Simulation summary

Task: estimate the r²SCAN result for Li$_2$HCl (space group R$\bar{3}$m, rhombohedral).
Answer: Hill-averaged shear modulus G$_H$ 18.17 GPa, E$_{VRH}$ 45.88 GPa, elastic tensor component C$_{11}$ 67.19 GPa, elastic tensor component C$_{12}$ 26.28 GPa and elastic tensor component C$_{13}$ 9.29 GPa

Task: estimate the Stillinger-Weber (force field) result for ordered ZnSe$_{0.5}$Te$_{0.5}$ (space group P3m1, trigonal).
Answer: V/N 25.6 Å3/atom